compound & symmetry & case & method & volume [Å³ per atom] \\
\hline
Si2C3 & I-4m2 & -1.2% uniaxial strain along [001] & CHGNet 0.3.0 (machine-learned potential) & 9.5 \\